Simulation summary

monoclinic Cd2 Mg1 Se3 (No. 4), under uniaxial strain of -0.5% in the [010] direction by DFT (PBEsol) (remark: doubtful: it relaxed to a cell whose proportions differ from the given one's by over 8%) → conduction-band effective mass 0.11 m_e
rhombohedral C1 Hf1 N1 Ta1 (No. 160) by PET-OMat-S (machine-learned potential) → V/N 11.5 A^3/atom
rhombohedral Al1 Cd1 In1 O4 (No. 160), (112̄0) biaxial strain, ε = -1.6% by DFT (PBEsol) → c lattice constant 26.57 Å, density 6.226 g/cm³, mean distance to the closest neighbouring atom 1.978 Å, smallest first-neighbour distance of oxygen 1.827 Å, largest O–ligand distance in the first coordination shell 2.216 Å, lattice strain perpendicular to the (112̄0) planes 1.987 %
S1 Se1 W1, two-dimensional crystal, strained -1% along both in-plane axes by DFT (PBEsol) (remark: doubtful) → VBM depth below vacuum 5.01 eV
GeBiSbTe4 (R3m) by DFT-LDA (remark: doubtful) → electronic DOS in a window of about ±0.2 eV centered on the Fermi energy 0.206 states/eV per atom
tetragonal F6 Ta1 Zr1 (No. 139) by BLYP → electronic DOS in a window of about ±0.4 eV centered on the Fermi energy 0.758 states/eV per atom
cubic Mn3 Sb1 (No. 221) by DFT (PBEsol) → magnetic moment 1.50 μB per atom
rhombohedral ordered KAl₁.₅Ga₁.₅ (No. 160) by PET-MAD-S 1.6 (machine-learned potential) → V/N 23.9 A^3/atom